Relaxed structures from a DFT study of one He atom in amorphous SnO2

They can include metastable forms, forms that only their symmetry keeps from distorting, and reference structures, such as a clean host or a free molecule. Many lattices were held, and may come from another functional. Learned potentials proposed many of the starting structures, and made any amorphous part.

A cell of the film with one added He (1 He, 70 O and 35 Sn atoms), relaxed in r2SCAN+rVV10:
106
Lattice="11.4006 0.1175 -0.2385 0.1139 10.7982 -0.2036 -0.2348 -0.2068 10.6589" pbc="T T T"
O 1.418 6.463 -0.058
O 3.138 10.418 -0.049
O 7.088 0.344 0.059
Sn 2.297 8.419 0.135
O 4.063 4.742 0.177
Sn 8.026 7.146 0.263
Sn 10.553 9.77 0.447
O 0.14 4.184 0.467
He 8.837 4.476 0.573
Sn 2.147 4.682 0.702
O 9.937 6.442 1.006
Sn 5.747 4.181 1.089
O 7.26 2.921 1.232
O 6.783 5.907 1.221
O 9.549 2.146 1.261
Sn 0.132 2.311 1.32
Sn 3.669 1.168 1.405
O 6.796 8.361 1.419
O 2.148 2.672 1.466
Sn 7.245 10.314 1.581
O 1.007 8.69 1.734
O 0.147 0.369 1.921
O 9.208 9.767 1.893
O 3.505 7.595 1.95
O 5.316 10.699 2.083
O 4.766 2.688 2.201
O 1.434 5.501 2.496
Sn 5.5 7.08 2.521
O 4.866 5.153 2.716
O 11.237 3.523 2.833
Sn 10.788 5.526 2.83
Sn 8.454 2.804 2.857
O 2.878 0.249 3.038
Sn 1.889 7.334 3.138
O 7.533 0.837 3.266
O 8.958 4.792 3.371
Sn 1.1 10.602 3.394
O 11.173 7.396 3.478
O 5.178 8.505 3.938
O 7.03 6.71 4.049
Sn 4.658 10.501 4.02
O 9.753 1.866 4.125
O 6.968 3.388 4.112
Sn 4.917 3.512 4.054
O 1.921 9.022 4.222
O 10.866 10.219 4.33
Sn 8.84 0.127 4.584
O 1.155 1.48 4.697
O 8.508 8.98 4.743
O 4.569 1.646 4.843
Sn 11.179 3.135 4.905
O 2.938 6.852 4.857
O 3.149 3.747 5.107
O 0.17 5.014 5.123
Sn 10.483 8.413 5.125
Sn 7.671 5.005 5.18
O 5.422 5.019 5.314
Sn 6.608 8.081 5.487
O 6.084 10.117 5.513
O 3.346 10.495 5.676
Sn 2.771 1.835 5.909
O 9.424 3.791 5.888
Sn 3.665 5.457 6.148
O 9.757 6.828 6.146
Sn 2.682 8.544 6.082
O 8.079 0.885 6.262
O 0.785 7.89 6.36
O 4.708 7.626 6.611
O 1.205 2.992 6.674
O 7.314 6.431 6.69
O 7.146 3.859 6.956
Sn 0.262 5.924 6.996
O 10.085 9.444 7.108
Sn 8.645 2.568 7.336
O 10.472 1.605 7.357
O 2.197 5.865 7.391
O 7.373 8.834 7.392
Sn 6.655 -0.055 7.477
O 3.798 1.869 7.669
O 4.615 4.949 7.9
Sn 9.056 7.809 7.939
O 2.872 8.994 8.046
O 1.438 0.572 8.055
O 11.023 4.585 8.12
Sn 6.648 5.213 8.325
Sn 11.117 10.733 8.313
O 5.191 10.088 8.426
O 7.086 1.54 8.476
Sn 0.522 2.661 8.535
O 10.873 7.089 8.458
Sn 4.744 8.092 8.594
Sn 3.222 0.163 8.914
Sn 4.043 3.386 9.075
O 8.523 5.875 9.192
O 9.009 3.053 9.252
O 6.297 6.995 9.293
O 2.067 3.576 9.396
O 6.005 3.783 9.703
O 9.46 0.067 9.862
Sn 10.614 5.679 9.857
O 0.386 9.21 9.927
O 8.933 8.33 10.001
O 0.211 1.441 10.092
O 3.74 7.461 10.107
O 4.014 1.61 10.201
Sn 8.06 1.651 10.311

A cell of the film with one added He (1 He, 70 O and 35 Sn atoms), relaxed in r2SCAN+rVV10:
106
Lattice="11.4006 0.1175 -0.2385 0.1139 10.7982 -0.2036 -0.2348 -0.2068 10.6589" pbc="T T T"
O 1.636 6.633 -0.06
O 3.021 10.526 -0.03
O 7.017 0.513 0.11
O 4.056 4.771 0.134
Sn 7.913 7.13 0.249
Sn 2.344 8.481 0.214
O 0.176 4.219 0.467
Sn 10.534 9.775 0.525
Sn 2.125 4.847 0.627
O 9.678 6.101 0.914
Sn 5.712 4.191 1.057
O 7.378 3.149 1.187
O 6.643 5.952 1.2
O 9.592 2.246 1.269
Sn 3.64 1.199 1.42
Sn 0.198 2.351 1.37
O 2.191 2.745 1.469
O 6.795 8.381 1.455
Sn 7.186 10.344 1.557
O 0.977 8.777 1.828
O 0.123 0.411 1.932
O 9.159 9.855 1.949
O 3.458 7.632 2.028
O 5.265 10.672 2.081
O 4.855 2.645 2.165
O 1.351 5.539 2.468
Sn 5.433 7.089 2.528
O 4.789 5.14 2.697
Sn 10.712 5.527 2.761
Sn 8.452 2.837 2.866
O 11.243 3.559 2.852
O 2.861 0.255 3.062
O 7.476 0.89 3.236
Sn 1.825 7.328 3.175
O 8.931 4.806 3.414
Sn 1.082 10.553 3.372
O 11.073 7.383 3.45
Sn 4.881 3.506 4.008
O 6.964 6.7 4.02
O 5.147 8.504 3.968
Sn 4.65 10.484 4.034
O 9.756 1.853 4.092
O 6.929 3.396 4.082
O 10.804 10.145 4.245
O 1.879 8.998 4.288
Sn 8.815 0.104 4.485
O 1.116 1.44 4.679
O 4.573 1.639 4.822
O 8.484 8.969 4.774
Sn 11.181 3.151 4.891
O 2.903 6.824 4.864
O 3.081 3.705 5.018
Sn 10.447 8.379 5.143
O 0.146 5.032 5.176
Sn 7.6 4.997 5.153
O 5.347 4.974 5.314
Sn 6.595 8.07 5.492
O 6.092 10.107 5.538
O 3.339 10.483 5.691
O 9.393 3.762 5.834
Sn 2.771 1.796 5.854
Sn 3.56 5.381 6.11
Sn 2.674 8.505 6.115
O 8.108 0.877 6.209
O 9.717 6.856 6.25
He 0.801 10.361 6.203
O 0.75 7.844 6.394
O 1.229 2.929 6.641
O 7.203 6.4 6.621
O 4.667 7.66 6.624
O 7.138 3.832 6.946
Sn 0.211 5.893 7.077
O 10.133 9.432 7.22
Sn 8.679 2.583 7.306
O 10.446 1.574 7.437
O 2.157 5.84 7.407
O 7.417 8.801 7.438
Sn 6.759 -0.071 7.472
O 3.762 1.873 7.652
O 4.528 4.921 7.858
O 10.96 4.382 7.984
Sn 9.134 7.842 8.058
O 2.859 9.017 8.076
O 1.438 0.603 8.201
Sn 6.521 5.218 8.24
O 5.235 10.144 8.393
O 7.297 1.516 8.488
Sn 0.619 2.57 8.507
Sn 10.98 -0.05 8.644
O 10.752 6.777 8.649
Sn 4.746 8.151 8.597
Sn 3.261 0.18 8.932
Sn 4.011 3.375 9.068
O 8.312 5.891 9.104
O 8.993 3.257 9.308
O 6.208 6.972 9.27
O 2.046 3.62 9.377
O 5.972 3.764 9.649
Sn 10.082 5.096 9.697
O 9.406 0.077 9.951
O 0.327 9.176 9.982
O 0.116 1.5 10.132
O 8.884 8.324 10.097
O 4.017 1.628 10.204
O 3.951 7.84 10.31
Sn 8.097 1.734 10.366

A cell of the film with one added He (1 He, 70 O and 35 Sn atoms), relaxed in r2SCAN+rVV10:
106
Lattice="11.4006 0.1175 -0.2385 0.1139 10.7982 -0.2036 -0.2348 -0.2068 10.6589" pbc="T T T"
O 1.75 6.645 -0.157
O 3.016 10.568 -0.076
O 4.112 4.772 0.087
O 7.047 0.64 0.183
Sn 7.982 7.127 0.237
Sn 2.407 8.502 0.169
O 0.241 4.215 0.4
Sn 10.604 9.789 0.487
Sn 2.18 4.86 0.571
O 9.737 6.099 0.885
Sn 5.767 4.198 1.018
O 6.667 5.978 1.15
O 9.664 2.256 1.234
O 7.485 3.247 1.152
Sn 0.268 2.359 1.325
Sn 3.7 1.204 1.375
O 2.257 2.764 1.433
O 6.902 8.391 1.472
Sn 7.263 10.365 1.564
O 1.03 8.776 1.773
O 0.19 0.422 1.908
O 9.25 9.895 1.937
O 3.511 7.625 1.983
O 5.323 10.664 2.049
O 4.934 2.64 2.121
O 1.382 5.575 2.396
Sn 5.484 7.1 2.493
O 4.842 5.142 2.658
Sn 10.767 5.552 2.746
Sn 8.518 2.86 2.832
O 11.299 3.583 2.807
O 2.913 0.259 3.017
Sn 1.876 7.347 3.129
O 7.542 0.913 3.229
O 8.988 4.827 3.393
O 11.124 7.418 3.426
Sn 1.133 10.582 3.362
O 5.178 8.499 3.939
O 6.987 3.41 4.048
Sn 4.94 3.512 3.97
O 7.021 6.713 3.985
Sn 4.692 10.486 3.992
O 9.824 1.875 4.053
O 1.93 9.013 4.242
O 10.91 10.213 4.341
Sn 8.893 0.128 4.469
O 1.182 1.482 4.625
O 8.549 8.99 4.732
O 4.621 1.644 4.783
O 2.927 6.835 4.828
Sn 11.235 3.176 4.85
O 3.14 3.718 4.98
Sn 7.656 5.01 5.12
O 0.198 5.057 5.135
Sn 10.502 8.404 5.131
O 5.402 4.992 5.27
Sn 6.643 8.078 5.453
O 6.147 10.114 5.475
O 3.38 10.49 5.652
Sn 2.818 1.81 5.815
O 9.442 3.775 5.803
Sn 3.614 5.399 6.066
Sn 2.705 8.524 6.079
O 8.143 0.901 6.169
O 9.772 6.861 6.216
O 0.796 7.877 6.386
O 1.275 2.95 6.599
O 7.26 6.41 6.592
O 4.703 7.656 6.577
O 7.18 3.835 6.909
Sn 0.265 5.906 7.048
O 10.148 9.431 7.182
Sn 8.72 2.592 7.27
Sn 6.784 -0.051 7.415
O 10.477 1.585 7.408
O 2.211 5.855 7.367
O 7.446 8.813 7.4
O 3.786 1.87 7.613
O 4.574 4.899 7.808
O 11.014 4.39 7.945
Sn 9.163 7.832 8.022
O 1.452 0.552 8.053
O 2.892 8.991 8.053
Sn 6.56 5.213 8.207
O 5.239 10.159 8.291
Sn 11.134 10.739 8.379
O 7.356 1.505 8.464
Sn 0.662 2.566 8.456
Sn 4.779 8.146 8.547
O 10.796 6.783 8.616
Sn 3.267 0.175 8.876
Sn 4.061 3.365 9.028
O 8.355 5.904 9.078
O 6.22 6.938 9.228
O 9.046 3.274 9.266
O 2.097 3.611 9.328
O 6.023 3.748 9.611
Sn 10.132 5.103 9.657
He 6.706 9.157 9.807
O 9.458 0.091 9.92
O 0.376 9.178 9.928
O 0.218 1.475 10.083
O 4.058 1.616 10.15
O 8.954 8.318 10.076
Sn 8.16 1.769 10.339
O 4.061 7.982 10.319

A cell of the film with one added He (1 He, 70 O and 35 Sn atoms), relaxed in r2SCAN+rVV10:
106
Lattice="10.9982 0.0395 -0.393 0.0413 11.0109 -0.1731 -0.3958 -0.1742 11.2457" pbc="T T T"
Sn 7.734 5.013 -0.215
Sn 5.089 8.844 -0.183
O 4.223 10.723 -0.16
Sn 1.055 2.132 0.137
O 2.039 6.353 0.121
O 8.098 6.835 0.45
O 9.645 8.79 0.705
Sn 7.639 1.903 0.751
O 3.468 4.222 0.76
O 1.905 8.911 0.873
O 7.696 10.963 0.895
O 5.679 2.204 1.04
O 5.015 7.011 1.042
O 1.207 0.369 1.089
Sn 0.994 5.093 1.26
Sn 3.117 10.792 1.534
O 7.75 4.011 1.556
O 10.276 5.529 1.663
O 4.668 9.42 1.79
O 1.043 3.068 1.876
Sn 0.31 9.616 1.932
Sn 9.33 7.263 2.094
O 10.019 0.066 2.557
O 3.666 1.5 2.64
Sn 4.435 7.768 2.846
Sn 7.987 10.616 2.819
O 7.731 1.88 2.897
O 2.066 5.084 2.969
O 7.824 8.567 2.976
O 1.99 10.186 3.086
Sn 5.581 2.097 3.342
O -0.075 8.166 3.305
Sn 2.395 3.069 3.419
Sn 8.405 3.984 3.476
O 8.405 6.04 3.491
O 2.585 7.554 3.49
O 6.042 0.034 3.62
O 10.188 3.045 3.722
O 4.235 3.696 3.839
O 5.644 6.595 3.895
Sn 10.527 1.009 4.248
O 6.589 3.723 4.261
O 1.555 1.569 4.4
O 4.329 9.012 4.5
Sn 1.843 6.113 4.675
Sn 7.418 7.382 4.675
Sn 2.286 9.305 4.838
O 8.779 0.021 4.884
Sn 5.246 4.982 5.121
O 1.803 4.011 5.306
Sn 5.34 10.546 5.309
O 5.159 1.589 5.365
O -0.008 5.864 5.429
O 0.743 10.542 5.442
O 9.136 8.022 5.474
O 8.83 4.136 5.627
O 6.831 9.161 5.611
O 3.499 5.845 5.883
O 1.598 7.796 5.931
Sn -0.179 3.875 5.996
O 6.8 5.998 6.111
O 3.347 10.658 6.086
Sn 1.849 1.089 6.405
Sn 8.662 9.806 6.374
O -0.07 1.914 6.453
Sn -0.168 7.365 6.866
O 4.999 4.125 6.96
O 10.567 9.316 7
O 3.185 2.378 7.115
O 6.144 0.218 7.288
Sn 5.31 2.147 7.322
Sn 2.934 4.383 7.313
Sn 7.969 4.866 7.37
O 9.587 6.153 7.463
O 9.149 0.389 7.731
O 0.926 4.31 7.699
O 7.127 2.933 7.789
He 5.128 7.218 7.866
O 7.956 8.96 8.226
O 1.467 0.699 8.341
O 9.494 3.707 8.268
O 0.973 6.829 8.593
O 4.594 9.719 8.839
Sn 8.597 1.992 8.876
Sn 6.516 10.193 8.891
Sn -0.078 10.537 8.896
O 4.632 1.617 9.227
Sn -0.172 5.145 9.22
O 7.611 5.744 9.211
O 3.208 4.446 9.297
Sn 3.111 0.062 9.408
O 1.703 9.648 9.446
O 10.305 9.058 9.704
O 10.285 1.184 9.83
O 7.264 0.802 9.895
O 3.411 7.511 10.048
Sn 8.59 7.84 10.114
O 10.184 6.515 10.23
Sn 1.124 7.905 10.328
O 6.57 8.75 10.385
O 2.471 1.653 10.656
O 8.208 2.985 10.656
O 5.396 4.5 10.664
Sn 4.129 2.847 10.808
O 0.287 3.874 10.76
Sn 3.588 5.68 10.918

A cell of the film with one added He (1 He, 70 O and 35 Sn atoms), relaxed in r2SCAN+rVV10:
106
Lattice="10.9982 0.0395 -0.393 0.0413 11.0109 -0.1731 -0.3958 -0.1742 11.2457" pbc="T T T"
Sn 7.743 5.006 -0.226
Sn 5.083 8.848 -0.189
O 4.222 10.729 -0.161
Sn 1.05 2.135 0.138
O 2.041 6.36 0.096
O 8.114 6.819 0.457
O 3.441 4.236 0.737
O 9.643 8.791 0.709
Sn 7.646 1.909 0.754
O 1.899 8.912 0.871
O 7.695 10.972 0.898
O 5.686 2.232 1.042
O 4.995 7.032 1.031
O 1.203 0.372 1.089
Sn 1.044 5.089 1.264
O 7.849 3.982 1.54
Sn 3.116 10.796 1.533
O 10.346 5.566 1.692
O 4.665 9.429 1.79
O 1.054 3.068 1.882
Sn 0.306 9.63 1.93
He 5.569 4.858 2.072
Sn 9.347 7.265 2.102
O 10.012 0.081 2.555
O 3.67 1.501 2.638
Sn 4.424 7.777 2.845
Sn 7.983 10.614 2.822
O 7.715 1.876 2.915
O 2.116 5.077 2.974
O 7.824 8.565 2.975
O 1.988 10.192 3.084
O -0.086 8.205 3.326
Sn 5.582 2.085 3.362
Sn 2.395 3.058 3.433
Sn 8.41 3.975 3.487
O 8.397 6.034 3.48
O 2.572 7.555 3.485
O 6.036 0.021 3.627
O 10.191 3.038 3.73
O 4.228 3.663 3.892
O 5.629 6.61 3.91
Sn 10.523 1.006 4.255
O 6.584 3.737 4.253
O 1.553 1.56 4.407
O 4.314 9.013 4.5
Sn 1.842 6.109 4.674
Sn 7.414 7.379 4.67
Sn 2.272 9.303 4.835
O 8.777 0.014 4.886
Sn 5.243 4.985 5.131
O 1.796 4.008 5.311
Sn 5.335 10.534 5.318
O 5.171 1.576 5.374
O -0.011 5.86 5.425
O 0.737 10.538 5.448
O 9.133 8.015 5.473
O 8.826 4.134 5.627
O 6.828 9.155 5.612
O 3.495 5.843 5.889
O 1.595 7.792 5.93
Sn -0.182 3.873 6.006
O 6.794 6.004 6.119
O 3.341 10.652 6.093
Sn 1.847 1.084 6.41
Sn 8.659 9.798 6.375
O -0.071 1.911 6.46
Sn -0.169 7.36 6.864
O 4.999 4.122 6.966
O 10.563 9.309 7.005
O 3.186 2.373 7.111
O 6.141 0.209 7.294
Sn 5.31 2.143 7.326
Sn 2.932 4.377 7.309
Sn 7.965 4.866 7.369
O 9.586 6.146 7.457
O 9.15 0.384 7.724
O 0.927 4.309 7.704
O 7.129 2.928 7.775
O 7.955 8.953 8.227
O 1.466 0.703 8.346
O 9.495 3.705 8.261
O 0.967 6.831 8.591
O 4.596 9.714 8.846
Sn 8.595 1.986 8.863
Sn 6.519 10.187 8.894
Sn -0.079 10.539 8.894
O 4.629 1.617 9.229
Sn -0.177 5.147 9.223
O 7.606 5.743 9.206
O 3.218 4.436 9.291
Sn 3.111 0.06 9.408
O 1.701 9.647 9.443
O 10.298 9.074 9.713
O 10.284 1.189 9.826
O 7.27 0.793 9.892
O 3.427 7.512 10.017
Sn 8.584 7.846 10.121
O 10.178 6.528 10.22
Sn 1.106 7.911 10.326
O 6.574 8.748 10.394
O 8.189 2.982 10.623
O 2.468 1.654 10.658
O 5.397 4.505 10.678
Sn 4.123 2.851 10.808
O 0.276 3.879 10.768
Sn 3.591 5.691 10.892

A cell of the film with one added He (1 He, 70 O and 35 Sn atoms), relaxed in r2SCAN+rVV10:
106
Lattice="10.9982 0.0395 -0.393 0.0413 11.0109 -0.1731 -0.3958 -0.1742 11.2457" pbc="T T T"
Sn 5.056 8.863 -0.264
Sn 7.742 5.017 -0.215
O 4.235 10.756 -0.179
Sn 1.065 2.138 0.134
O 2.047 6.353 0.111
O 8.129 6.83 0.459
Sn 7.657 1.899 0.742
O 3.48 4.221 0.748
O 9.658 8.789 0.708
O 1.911 8.912 0.862
O 7.735 10.963 0.898
O 5.698 2.204 1.036
O 5 7.015 1.004
O 1.22 0.374 1.078
Sn 1.006 5.098 1.255
He 6.827 8.646 1.281
Sn 3.129 10.804 1.522
O 7.766 4.012 1.551
O 10.297 5.526 1.682
O 4.638 9.413 1.741
O 1.057 3.074 1.873
Sn 0.326 9.623 1.927
Sn 9.372 7.267 2.112
O 10.047 0.08 2.558
O 3.682 1.511 2.628
Sn 4.434 7.769 2.813
Sn 8.026 10.645 2.833
O 7.751 1.887 2.894
O 2.084 5.093 2.961
O 7.977 8.604 3.08
O 2.002 10.198 3.074
Sn 5.597 2.106 3.329
O -0.023 8.164 3.299
Sn 2.413 3.081 3.41
Sn 8.421 3.994 3.47
O 8.416 6.048 3.494
O 2.598 7.56 3.483
O 6.061 0.032 3.596
O 10.206 3.061 3.719
O 4.253 3.709 3.824
O 5.668 6.621 3.875
Sn 10.554 1.029 4.243
O 6.603 3.735 4.251
O 1.578 1.582 4.393
O 4.342 9.029 4.464
Sn 1.852 6.125 4.667
Sn 7.441 7.391 4.691
Sn 2.3 9.31 4.823
O 8.804 0.058 4.893
Sn 5.259 5.001 5.103
O 5.175 1.593 5.345
O 1.82 4.025 5.303
Sn 5.354 10.551 5.288
O 0.004 5.875 5.429
O 0.761 10.552 5.428
O 9.153 8.015 5.511
O 8.84 4.144 5.626
O 6.849 9.179 5.607
O 3.516 5.86 5.87
O 1.613 7.805 5.925
Sn -0.167 3.888 5.995
O 6.801 6.014 6.118
O 3.364 10.658 6.076
Sn 1.867 1.091 6.396
O -0.046 1.927 6.447
Sn 8.692 9.819 6.363
O 5.009 4.13 6.937
Sn -0.146 7.372 6.876
O 10.602 9.335 6.991
O 3.2 2.382 7.105
O 6.142 0.228 7.274
Sn 5.319 2.157 7.307
Sn 2.947 4.391 7.295
Sn 7.98 4.874 7.368
O 9.602 6.152 7.465
O 9.167 0.403 7.724
O 0.94 4.317 7.695
O 7.133 2.943 7.787
O 7.985 8.978 8.199
O 1.473 0.706 8.33
O 9.501 3.709 8.267
O 0.982 6.832 8.591
O 4.594 9.724 8.835
Sn 8.602 1.994 8.871
Sn 6.53 10.191 8.856
Sn -0.071 10.544 8.899
O 4.641 1.624 9.214
Sn -0.161 5.144 9.218
O 7.623 5.756 9.212
O 3.221 4.446 9.279
Sn 3.114 0.083 9.392
O 1.709 9.663 9.456
O 10.306 9.052 9.694
O 10.29 1.188 9.833
O 7.27 0.796 9.885
O 3.397 7.498 9.998
Sn 8.595 7.833 10.109
O 10.195 6.511 10.231
Sn 1.124 7.909 10.322
O 6.555 8.721 10.302
O 2.476 1.671 10.639
O 8.214 2.987 10.649
O 5.408 4.497 10.653
Sn 4.146 2.845 10.804
O 0.293 3.877 10.759
Sn 3.591 5.677 10.896

A cell of the film with one added He (1 He, 70 O and 35 Sn atoms), relaxed in r2SCAN+rVV10:
106
Lattice="10.9982 0.0395 -0.393 0.0413 11.0109 -0.1731 -0.3958 -0.1742 11.2457" pbc="T T T"
Sn 7.724 4.99 -0.204
Sn 5.094 8.829 -0.168
O 4.218 10.703 -0.16
He 9.685 0.068 0.085
Sn 1.061 2.127 0.135
O 2.036 6.352 0.138
O 8.079 6.816 0.456
O 9.646 8.753 0.711
Sn 7.596 1.878 0.76
O 3.456 4.21 0.762
O 1.891 8.903 0.877
O 7.572 10.939 0.935
O 5.645 2.201 1.046
O 1.19 0.363 1.09
O 5.013 6.996 1.055
Sn 0.972 5.091 1.259
Sn 3.099 10.778 1.529
O 7.716 3.994 1.565
O 10.246 5.5 1.661
O 4.649 9.407 1.799
O 1.025 3.061 1.874
Sn 0.304 9.577 1.961
Sn 9.308 7.236 2.101
O 9.993 0.024 2.571
O 3.645 1.483 2.646
Sn 7.955 10.594 2.838
O 7.712 1.865 2.903
Sn 4.425 7.754 2.856
O 2.045 5.076 2.967
O 7.806 8.544 2.985
O 1.978 10.168 3.091
O -0.085 8.119 3.319
Sn 5.555 2.081 3.354
Sn 2.374 3.06 3.416
Sn 8.383 3.96 3.481
O 8.385 6.017 3.502
O 2.574 7.54 3.497
O 6.017 0.022 3.643
O 10.165 3.021 3.727
O 4.214 3.685 3.843
O 5.629 6.576 3.905
Sn 10.509 0.988 4.253
O 6.569 3.703 4.277
O 1.533 1.556 4.395
O 4.319 8.992 4.513
Sn 1.823 6.1 4.676
Sn 7.401 7.362 4.686
Sn 2.28 9.289 4.847
O 8.759 0.008 4.894
Sn 5.227 4.967 5.131
O 1.783 3.996 5.301
Sn 5.325 10.531 5.325
O 5.137 1.578 5.377
O -0.025 5.848 5.436
O 0.735 10.527 5.44
O 9.122 8.004 5.479
O 8.813 4.123 5.636
O 6.818 9.146 5.614
O 3.479 5.827 5.89
O 1.585 7.78 5.936
Sn -0.195 3.857 5.996
O 6.776 5.99 6.131
O 3.337 10.646 6.088
Sn 1.842 1.081 6.396
Sn 8.646 9.787 6.38
O -0.082 1.895 6.458
Sn -0.18 7.349 6.87
O 4.987 4.115 6.972
O 10.559 9.305 6.991
O 3.171 2.371 7.119
O 6.139 0.206 7.294
Sn 5.3 2.137 7.329
Sn 2.92 4.373 7.322
Sn 7.955 4.857 7.378
O 9.572 6.147 7.474
O 9.125 0.364 7.741
O 0.912 4.294 7.697
O 7.115 2.922 7.804
O 7.944 8.932 8.225
O 1.481 0.663 8.323
O 9.475 3.702 8.278
O 0.966 6.813 8.598
O 4.593 9.697 8.833
Sn 8.591 1.978 8.88
Sn 6.513 10.173 8.892
Sn -0.075 10.523 8.882
O 4.63 1.601 9.229
Sn -0.181 5.13 9.221
O 7.608 5.733 9.225
O 3.191 4.432 9.306
Sn 3.112 0.038 9.405
O 1.696 9.631 9.453
O 10.346 1.231 9.741
O 10.293 9.037 9.689
O 7.27 0.774 9.911
O 3.419 7.497 10.053
Sn 8.579 7.808 10.113
O 10.182 6.495 10.239
Sn 1.11 7.892 10.333
O 6.571 8.732 10.388
O 2.47 1.634 10.65
O 8.202 2.954 10.675
O 5.387 4.487 10.659
Sn 4.112 2.84 10.801
O 0.29 3.871 10.761
Sn 3.581 5.671 10.928
